Simulation summary

Task: estimate the DFT-r2SCAN result for Cu8Mg3Sc (#160).
Answer: bulk modulus B 108 GPa

Q: What does r2SCAN+rVV10 give for C12H15ClN2OS (#2)?
A: The bulk modulus B is 12 GPa.

Q: What does r2SCAN+rVV10 give for Ni5AsSe2 (#139)?
A: The bulk modulus B is 56 GPa.

Q: What does DFT-r2SCAN give for Mg8SrBa3 (#156)?
A: The bulk modulus B is 24 GPa.

Q: What does DFT-r2SCAN give for Fr3WH7 (Fmm2)?
A: The bulk modulus B is 20 GPa.

Q: What does r2SCAN+U give for Nb3VP6O24 (#1)?
A: The bulk modulus B is 72 GPa.

Q: What does DFT-r2SCAN give for Zn17Gd2 (#166)?
A: The bulk modulus B is 94 GPa.

Task: estimate the DFT-r2SCAN result for K4Zn2SnGe (Amm2).
Answer: bulk modulus B 17 GPa